Simulation summary

* lithium thorium telluride (Li4ThTe4) (P-3m1): r²SCAN+D4 with the gap of HSE06, with independent particles 248 nm k value of the film 0.87, film refractive index at 248 nm 2.97